- clean W(110) surface, band of the W-O stretch of O bonded to Mo and W (mixed with the Mo-O stretch of O bonded to Mo and W; one mode per cell) at the reacting site after the step MoOCl4 → MoOCl3* + Cl*, lateral cell size 1.1 nm²: rev-vdW-DF2 (remark: the product may have lower forms) mean length of the stretching bonds 1.904 Å
- one adsorbed Ni atom on an Mo(211) substrate: RPBE (remark: the same calculation in r2SCAN+rVV10 missed its lab check on barriers) hopping diffusion barrier in the easiest direction 0.382 eV, hopping diffusion barrier in the second easiest direction 1.174 eV, barrier for exchange with a surface atom 1.458 eV